{"compound": "Li3Mg5", "space_group": "P3m1", "method": "PET-OMat-S (machine-learned potential)", "GH [GPa]": 14.01, "Hill-averaged Young's modulus [GPa]": 35.50, "C11 [GPa]": 47.63, "C12 [GPa]": 22.91, "C13 [GPa]": 9.71, "C33 [GPa]": 49.38}
{"compound": "MnFe", "space_group": "P4/mmm", "system": "-3% biaxial strain in the (100) plane", "method": "PBEsol", "remark": "doubtful; without LO-TO splitting", "highest Γ-point phonon frequency [cm⁻¹]": 218}
{"compound": "beta-NiZn", "space_group": "Pm-3m", "method": "PBE", "formation enthalpy [eV atom⁻¹]": -0.24}
{"compound": "fluorite-type CoSi2", "space_group": "Fm-3m", "system": "+6.75% shear strain between [110] and [001]", "method": "PBE", "mean nearest-neighbor separation [Å]": 2.292, "shortest Si–neighbor distance in the first coordination shell [Å]": 2.292, "maximum distance from Si to its first-shell neighbors [Å]": 2.349}
{"compound": "monoclinic ordered ZnS0.5Se0.5", "space_group": "Cm", "method": "PBEsol", "minimum distance from Zn to any other atom [Å]": 2.311}
{"compound": "orthorhombic IrNiSi2", "space_group": "Pmm2", "system": "(001) biaxial strain, ε = -1%", "method": "PBEsol", "cell parameter a [Å]": 2.877, "b [Å]": 3.436, "c lattice constant [Å]": 4.973, "crystal density [g/cm³]": 10.37, "mean nearest-neighbor separation [Å]": 2.350, "shortest Ni–neighbor distance in the first coordination shell [Å]": 2.301}
{"compound": "Cu3Pt", "space_group": "Pm-3m", "method": "PBE", "ν (Hill average)": 0.353, "aggregate compressional wave velocity VP [km/s]": 4.387, "aggregate shear-wave velocity VS [km/s]": 2.092, "elastic Debye temperature θD [K]": 297.5}
{"compound": "tetragonal F3FeLi2O", "space_group": "P4_1", "method": "r²SCAN", "largest local spin magnetic moment μ_spin [μ_B]": 4.080}